Calculated properties

crystal, space group, system, functional, remark, result
isolated neutral N–Bi diatomic system, -, "lowest-energy electronic solution found, vs. two non-interacting atoms", scalar-relativistic PBE0, not checked against measurements, pair potential V(r) at r = 0.2 Å 9174.3 eV; pair potential V(r) at r = 0.25 Å 5725.4 eV; pair potential V(r) at r = 0.3 Å 3729.4 eV; pair potential V(r) at r = 0.35 Å 2525.3 eV; pair potential V(r) at r = 0.4 Å 1777.4 eV; pair potential V(r) at r = 0.45 Å 1288.1 eV
wurtzite GaN with a V_Ga–O_N pair at the 180° (10-10) domain boundary, -, "zigzag IDB*, q = -2, defect sites (0.333, 0.667, 0) and (0.333, 0.667, -0.5) in the nonpolar parent cell, 1 defect per 99 Å²", PBEsol on r2SCAN+rVV10 geometries, "not checked against measurements; the defect partly reverses its neighbours; uncorrected for its images' field, which can attract the wall", "binding energy of the defect to the domain wall, positive for attraction 0.169 eV; absolute energy difference between the two domains 0.948 eV"
aqueous-phase Si–H scission of Si(OH)3-H by HF, -, "1 M etchant, 3 more waters treated explicitly, associative channel, distinct from the lowest-lying path found", LC-ωPBE-D3(BJ)/SMD//B3LYP-D4, this method missed its lab check, Gibbs energy of activation at 25 °C taken as the largest increase from the reactants or any preceding minimum 78.9 kJ mol⁻¹
"In-Ga-Zn oxide (amorphous, 3:2:1 metal atomic ratio)", -, "O atom (bonded to 1 In, 1 Ga and 1 Zn; 3.83 Å from the defect) at an O vacancy (charge 0; the missing O was bonded to 2 In and 1 Zn; nearest metals In at 1.6 Å, In at 2.3 Å, Ga at 2.8 Å, Zn at 2.9 Å and Ga at 3.4 Å)", LAK on r2SCAN geometries, such values missed their lab check; a learned potential made the glass, C_Q(¹⁷O) -4.76 MHz
interstitial O at the Σ = 51 asymmetric grain boundary (1 -4 0)/(-10 -2 7) (48.9°) in bcc-Mo, -, "MLIP stability rank 36/121 (rank 1 most stable), solute coverage 0.81 atoms/nm²", r2SCAN, -, minimum O–Mo separation 2.11 Å; Bader charge of the O solute -1.23 e; volume of the Voronoi polyhedron around the O solute 11.8 Å^3
amorphous HfO2 with 6.7 OH per nm², -, "reaction HfCp2Me2 → Hf(C5H5)2Me* + Me* (HfCp2Me2 = bis(cyclopentadienyl)dimethylhafnium), 1.19 nm² cell", r2SCAN+rVV10, one patch of a glass that a learned potential made, Bader charge of the reacting O atom at the transition state -1.30 e; Bader charge of the reacting C atom at the transition state -0.56 e
monoclinic ZrO2, "P21/c, No. 14", "substitutional iron impurity at the zirconium site (Fe_Zr), charge +1, spin 5/2, about C1 symmetry, nucleus: Zr with 7 O at 2.04 to 2.29 Å, 3.15 Å from the atom with the most spin", DD-PBE0 on HSE06 geometries, not checked against measurements, quadrupolar coupling constant of ⁹¹Zr -22.5 MHz
ferroelectric LiNbO3, R3c, Ru on Li's site, r2SCAN, -, "r_min(Ru–O), charge state q = +1 2.09 Å; Ru dopant offset from the lattice site at q = +1 0.33 Å; r_min(Ru–O), charge state q = -1 2.03 Å; Ru dopant offset from the lattice site at q = -1 1.65 Å"
wurtzite CdSe, P63mc, Ge on Se's site, r2SCAN+rVV10, -, "r_min(Ge–Se), charge state q = +4 2.56 Å; Ge dopant offset from the lattice site at q = +4 2.19 Å; r_min(Ge–Cd), charge state q = +2 2.51 Å; Ge dopant offset from the lattice site at q = +2 1.92 Å; r_min(Ge–Cd), charge state q = -1 2.52 Å; Ge dopant offset from the lattice site at q = -1 0.09 Å"
a shorted capacitor of polar (Pca21) Hf0.5Zr0.5O2 (001) between Mo(110) electrodes, -, "8 cation planes thick, ordered alloy, bcc Mo strained to fit the film, abrupt single-domain model, polarization counted from cubic fluorite, with La in place of all the outermost cations and 1/2 O removed for each outermost cation at its top interface, polarized away from the top interface", RPBE on r2SCAN+rVV10 geometries, not checked against measurements, electric field in the film perpendicular to the interfaces (positive in the polarisation direction) -4.3 MV/cm
SiHFBr → SiFBr + H (gas phase), -, -, CCSD(T)//ωB97X-D3(BJ), not checked against measurements, bond dissociation energy (BDE) at 0 K 1.88 eV
gaseous PtS2, -, name: platinum disulfide, ωB97M-V//ωB97X-D3(BJ), spin-contaminated, Pt 5d AO contribution to the ionized MO (vertical ionization) 37 %; S 3p AO contribution to the ionized MO (vertical ionization) 36 %; Pt 6s AO contribution to the ionized MO (vertical ionization) 25 %; √⟨r²⟩ of the orbital emptied upon vertical ionization 1.7 Å
gas-phase electron-impact dissociative ionization CuI2 + e⁻ → I⁺ + CuI + 2e⁻, -, -, PBE0-D3(BJ)//ωB97X-D3(BJ), not checked against measurements; the double hybrid and the other functionals disagree, thermochemical threshold at 0 K 12.27 eV
NH2⁻ formation from Co(NH2)2 by gas-phase DEA with loss of neutral Co(NH2), -, -, PBE0-D3(BJ)//ωB97X-D3(BJ), not checked against measurements, thermochemical threshold at 0 K 3.00 eV
Rh, "Fm-3m, No. 225", "freestanding 1.76-nm-thick (111)-oriented thin film, 8 atomic layers thick, top surface covered by an ordered fluorine overlayer at 8 atoms nm⁻², T = 300 K, current ∥ [1-21]", RPBE on rescaled r2SCAN geometries, not checked against measurements, ballistic conductance per unit width for a Fermi level shift of -0.2 eV 37.5 G₀/nm; ballistic conductance per unit width for a Fermi level shift of -0.1 eV 36.6 G₀/nm; ballistic conductance per unit width for a Fermi level shift of +0.1 eV 34.7 G₀/nm; ballistic conductance per unit width for a Fermi level shift of +0.2 eV 35.2 G₀/nm
neutral loss of OH on electron ionization of gaseous Rh(OH)3 (products: Rh(OH)2⁺ + OH + 2 e⁻), -, -, r2SCAN-D4//ωB97X-D3(BJ), not checked against measurements; a ground state's spin is unsure, thermochemical threshold at 0 K 12.00 eV